DFT-r2SCAN run on ZrAgSi2 [P4/nmm] finished: density of electronic states g(E) within roughly 0.4 eV on either side of the Fermi level = 0.392 states/eV per atom
HLE17 run on La₃CSb [P6₃/mmc] finished: density of electronic states g(E) within roughly 0.2 eV on either side of the Fermi level = 2.019 states/eV per atom
DFT-HSE06 run on Ag₂FeGeSe₄ [Pm], Sb-on-Ge substitution (SbGe), 1 of 4 replaced finished: theoretical largest Eg near the Fermi energy = 0.367 eV, theoretical E_LUMO − E_HOMO = 0.367 eV, net spin magnetization integrated over the cell = 1 μB, highest spin magnetic moment among all atomic sites = 3.594 μB
DFT-HSE06 run on wurtz-stannite Cu₂HgSiS₄, As-on-Cu substitution (AsCu), 1 of 8 replaced finished: theoretical largest Eg near the Fermi energy = 1.516 eV, theoretical E_LUMO − E_HOMO = 1.516 eV
r2SCAN+D3(BJ) run on In3Ga3Se4Te2 [Cm], sheet, 2 layers (remark: doubtful) finished: CBM depth below vacuum = 4.05 eV
DFT-PBEsol run on PtGeTe [P2₁3], (0 0 1) slab, t_film = 12.5 Å finished: vacuum work function = 4.73 eV
optB88-vdW run on Cu₂HgSnS₄ [Pmn2₁], (1 1 0) slab, t_film = 10.1 Å finished: surface energy σ = 0.39 J m⁻²
DFT-r2SCAN run on LaRhAl11 [P-1], neutral Al vacancy (next to 12 Al, 1 La and 1 Rh), 26-atom cell finished: mean outward displacement of first-shell atoms from the defect site = -0.019 Å, largest displacement magnitude among host-lattice atoms = 0.174 Å
DFT-PBEsol run on CoPt₂Ni₄ [R3m], (112̄0) slab, t_film = 5.2 Å finished: vacuum work function = 4.87 eV
DFT-PBEsol run on Zr₄CuP [P4/mcc] finished: density of electronic states g(E) within roughly 0.4 eV on either side of the Fermi level = 0.903 states/eV per atom
DFT-PBEsol run on tetragonal barium tungstate, Ag-on-W substitution (AgW), 1 of 8 replaced finished: net spin magnetization integrated over the cell = 3 μB, highest spin magnetic moment among all atomic sites = 0.540 μB
DFT-HSE06 run on B20 PtAl [P2₁3], Si-on-Al substitution (SiAl), 1 of 16 replaced finished: density of electronic states g(E) within roughly 0.4 eV on either side of the Fermi level = 0.080 states/eV per atom
WC run on Ru₂IrCuAl₂ [P4/mmm] finished: theoretical energy gap = 0.00 eV
r2SCAN+SOC run on Y₄ScAu₅ [P4/mmm] finished: density of electronic states g(E) within roughly 0.2 eV on either side of the Fermi level = 0.530 states/eV per atom
r2SCAN+D3(BJ)-ATM run on AlGeO₃ [P3̄1m], (112̄0) slab, t_film = 9.7 Å finished: theoretical lowest direct band-gap energy E_dir = 2.917 eV
DFT-PBEsol run on ordered Hf₀.₅Zr₀.₅Ag, (110) slab, ≈7-Å-thick layer finished: lattice parameter a = 4.841 Å, b-axis length = 6.519 Å, average nearest-neighbor distance = 2.824 Å, distance between the outermost atomic planes = 4.930 Å
DFT-r2SCAN run on GaSF [P3m1], atomically thin sheet, 1-layer slab (remark: doubtful) finished: VBM depth below vacuum = 7.35 eV
SOGGA11 run on Fe₅Co₃Pt₈ [Pm], neutral Pt-site vacancy (VPt) (site 6 of 8), pure-element reservoirs, 32-atom supercell (remark: doubtful: it includes the strain energy of another functional's geometry) finished: formation enthalpy = 1.74 eV
DFT-HSE06 run on CuAl2-type AgIn₂ (remark: doubtful) finished: density of electronic states g(E) within roughly 0.4 eV on either side of the Fermi level = 0.319 states/eV per atom
DFT-HSE06 run on Co₂CuSi₂ [P4/mbm], Rh-on-Co substitution (RhCo), 1 of 12 replaced finished: density of electronic states g(E) within roughly 0.4 eV on either side of the Fermi level = 0.209 states/eV per atom
DD-r2SCANH run on Mg₃Cd₃Se₄Te₂ [P3m1] finished: theoretical largest Eg near the Fermi energy = 1.973 eV, theoretical E_LUMO − E_HOMO = 1.973 eV
DFT-r2SCAN run on B1 americium phosphide, (0 0 1) slab, t_film = 11.3 Å finished: surface energy σ = 0.81 J m⁻²
DFT-r2SCAN run on NaNbS6 [Cc], neutral Na vacancy, 32-atom cell, from the pure elements finished: formation enthalpy = 3.01 eV
DFT-PBEsol run on monoclinic wolframite-type copper tungstate, (0 0 1) slab, t_film = 10.0 Å (remark: not the ground state) finished: VBM depth below vacuum = 7.09 eV
DFT-r2SCAN run on Sr₇Bi₃O₂ [I4/mmm], Ba-on-Sr substitution (BaSr) (site 3 of 3), 1 of 14 replaced finished: lattice parameter a = 5.055 Å, cell length c = 28.95 Å, average of the 2 shortest interatomic distances from the doping site = 2.647 Å, relative change in mean atomic volume = 2.094 %
MVS run on cadmium bromide [R3̄m], atomically thin sheet, 4 layers thick finished: VBM depth below vacuum = 7.97 eV
DFT-HSE06 run on ordered Ta₀.₅Nb₀.₅W₃ [Cmmm] finished: density of electronic states g(E) within roughly 0.4 eV on either side of the Fermi level = 0.334 states/eV per atom
DFT-PBEsol run on BaIr [R3̄m], (112̄0) slab, t_film = 8.7 Å finished: vacuum work function = 2.52 eV
DFT-HSE06 run on Zr5CN4 [Immm], neutral B interstitial, 30-atom cell finished: density of electronic states g(E) within roughly 0.4 eV on either side of the Fermi level = 0.240 states/eV per atom
DFT-r2SCAN run on RhPd₅ [P4/mmm], (1 1 0) slab, t_film = 7.7 Å finished: average nearest-neighbor distance = 2.687 Å, distance between the top and bottom atomic planes of the slab = 5.859 Å, closest atom–atom distance = 2.610 Å
DFT-HSE06 run on ZrAuGa [P6₃mc], (112̄0) slab, t_film = 8.7 Å finished: theoretical energy gap = 0.00 eV
DFT-r2SCAN run on CuMoO4-III [P-1], Re substituting for Cu, 1 in 4 (remark: not the ground state; doubtful: the run may have ended in a false, metastable or unconverged electronic or spin state) finished: net spin magnetization integrated over the cell = 3.932 μB, highest spin magnetic moment among all atomic sites = 1.439 μB